Simulation summary

## Sc2MoC2N [P63/mmc, hexagonal]
r2SCAN results
magnetic moment: 0.0 μB per atom

## CuSbTe2 [P3m1, trigonal]
r2SCAN results
density: 6.41 g/cm³
cohesive energy: 2.82 eV/atom